Simulation summary

We ran PBEsol on InGa4P5 [R3m] (+2% uniaxial strain along [0001], other dimensions held) and found that its strain energy is 4.243 meV/atom and its σ (uniaxial, tension positive) is 3.174 GPa.
When YLu2F3Br6 [C2/m, no. 12] (ε_[001] = +1%, uniaxial) is calculated with r2SCAN+D3(BJ), the strain energy is 0.321 meV/atom and the σ (uniaxial, tension positive) is 0.374 GPa.
When Ti3Pd5 [P4/mmm, no. 123] (-0.8% biaxial strain parallel to (110)) is calculated with MEAM (force field), the strain energy is 1.997 meV/atom and the average in-plane stress (tensile positive) is -2.680 GPa.
When ordered MgBr0.5I1.5 [Pm, no. 6] (ε_[010] = -1.5%, uniaxial) is calculated with r2SCAN+D3(BJ), the strain energy is 1.144 meV/atom and the σ (uniaxial, tension positive) is -0.759 GPa.
We ran MACE-MPA-0 (machine-learned potential) on NiB [Cmcm, no. 63] (ε_[010] = -1.5%, uniaxial) and found that its strain energy is 2.088 meV/atom and its σ (uniaxial, tension positive) is -5.684 GPa.
We ran PET-OMat-S (machine-learned potential) on Cu2CdTiS4 [I-42m] (-1.5% uniaxial strain along [100]) and found that its strain energy is 0.480 meV/atom and its σ (uniaxial, tension positive) is -0.505 GPa.
We ran r2SCAN on wurtzite InSb (under +3% shear between [0001] and [1-100]) and found that its strain energy is 1.680 meV/atom and its shearing stress (τ) is 0.518 GPa.
When ordered Sn0.4Si0.4Ge0.2 [R3m, no. 160] (uniaxial ε_[0001] = -2.4%, ε⊥ = 0) is calculated with HSE06, the strain energy is 6.924 meV/atom and the σ (uniaxial, tension positive) is -3.562 GPa.
We ran r2SCAN on InBP2 [R3m, no. 160] (uniaxial ε_[1-100] = +2.4%, ε⊥ = 0) and found that its strain energy is 4.039 meV/atom and its σ (uniaxial, tension positive) is 2.821 GPa.
When Hg3SSe2 [P3m1, no. 156] (ε_[11-20] = -2.4%, uniaxial) is calculated with Stillinger-Weber (force field), the strain energy is 2.850 meV/atom and the σ (uniaxial, tension positive) is -1.389 GPa.
We ran r2SCAN+D3(BJ)-ATM on BaAu2O4 [I41/a, no. 88] (ε_[001] = +1.2%, uniaxial) and found that its strain energy is 1.131 meV/atom and its σ (uniaxial, tension positive) is 2.004 GPa.
When Ga2AlNP2 [P3m1, no. 156] (+2% biaxial strain parallel to (0001)) is calculated with r2SCAN, the strain energy is 8.895 meV/atom and the average in-plane stress (tensile positive) is 4.055 GPa.
When In2BP3 [I-4m2, no. 119] (-2.4% biaxial strain parallel to (001)) is calculated with PBEsol, the strain energy is 9.864 meV/atom and the average in-plane stress (tensile positive) is -3.328 GPa.
We ran HSE06 on CoPt8 [I4/mmm, no. 139] (-0.75% biaxial strain parallel to (001)) (remark: doubtful) and found that its strain energy is 1.553 meV/atom and its average in-plane stress (tensile positive) is -2.060 GPa.
When Pt4AgTiCu4 [Pmmm, no. 47] (-4.5% biaxial strain parallel to (100)) is calculated with EAM (force field) (remark: doubtful: it relaxed to a cell whose proportions differ from the given one's by over 8%), the strain energy is 41.24 meV/atom and the average in-plane stress (tensile positive) is -10.29 GPa.
When wurtzite BP [P63mc] (-1.6% uniaxial strain along [11-20]) is calculated with LDA, the strain energy is 4.017 meV/atom and the σ (uniaxial, tension positive) is -6.943 GPa.
When AlGe2Sb [I-42d, no. 122] (+0.8% biaxial strain parallel to (001)) is calculated with CHGNet 0.3.0 (machine-learned potential) (remark: doubtful: it relaxed to a cell whose proportions differ from the given one's by over 8%), the strain energy is 0.166 meV/atom and the average in-plane stress (tensile positive) is 0.138 GPa.
We ran mBEEF on Al3P2Sb [P3m1, no. 156] (uniaxial ε_[11-20] = -2.4%, ε⊥ = 0) and found that its strain energy is 6.203 meV/atom and its σ (uniaxial, tension positive) is -3.594 GPa.
When Cd4SSe3 [Pm] (+1.6% biaxial strain in the (001) plane, other dimensions held) is calculated with LDA, the strain energy is 4.819 meV/atom and the average in-plane stress (tensile positive) is 1.992 GPa.
When Y3ScO6 [R-3] (+2% uniaxial strain along [11-20]) is calculated with r2SCAN+D3(BJ), the strain energy is 3.306 meV/atom and the σ (uniaxial, tension positive) is 3.797 GPa.
When InGeS3 [C2/m, no. 12] (-1% biaxial strain parallel to (001)) is calculated with rVV10, the strain energy is 0.825 meV/atom and the average in-plane stress (tensile positive) is -0.560 GPa.
We ran rigid-ion Morse (force field) on Ba3Sn2O7 [Cmmm] (-1% biaxial strain in the (001) plane) and found that its strain energy is 2.079 meV/atom and its average in-plane stress (tensile positive) is -2.273 GPa.
We ran r2SCAN on BaZnO2 [P3121, no. 152] (ε_[1-100] = -3%, uniaxial) and found that its strain energy is 4.324 meV/atom and its σ (uniaxial, tension positive) is -2.750 GPa.
We ran PBEsol on ordered Al0.5In0.5O [I4mm, no. 107] (ε_[110] = -1%, uniaxial) and found that its strain energy is 1.155 meV/atom and its σ (uniaxial, tension positive) is -2.566 GPa.
When Si7C [Pmm2, no. 25] (uniaxial ε_[010] = +2.4%, ε⊥ = 0) is calculated with PBEsol, the strain energy is 6.286 meV/atom and the σ (uniaxial, tension positive) is 4.666 GPa.
We ran r2SCAN on Be4Si3CN8 [C2, no. 5] (uniaxial ε_[001] = -3.6%, ε⊥ = 0) and found that its strain energy is 19.63 meV/atom and its σ (uniaxial, tension positive) is -22.45 GPa.
When ScGaAlN3 [Imm2, no. 44] (ε_[010] = -1.5%, uniaxial) is calculated with r2SCAN, the strain energy is 2.008 meV/atom and the σ (uniaxial, tension positive) is -4.298 GPa.
When ordered Si0.25Ge0.75O2 [P-4, no. 81] (-1.2% biaxial strain parallel to (001)) is calculated with MACE-MPA-0 (machine-learned potential), the strain energy is 0.562 meV/atom and the average in-plane stress (tensile positive) is -0.446 GPa.
We ran rigid-ion Morse (force field) on MnSiO3 [R-3] (+1.6% biaxial strain in the (0001) plane) and found that its strain energy is 5.637 meV/atom and its average in-plane stress (tensile positive) is 5.404 GPa.
When half-Heusler HfPtGe [F-43m, no. 216] (+2.4% biaxial strain parallel to (111)) is calculated with PET-OMAD-S (machine-learned potential), the strain energy is 18.04 meV/atom and the average in-plane stress (tensile positive) is 6.179 GPa.
When HfTe [I41md, no. 109] (under +4.5% shear between [110] and [001]) is calculated with HSE12s, the strain energy is 7.681 meV/atom and the shearing stress (τ) is 2.499 GPa.
When CsNaSeF6 [P312, no. 149] (+1% biaxial strain parallel to (0001)) is calculated with r2SCAN, the strain energy is 0.475 meV/atom and the average in-plane stress (tensile positive) is 0.373 GPa.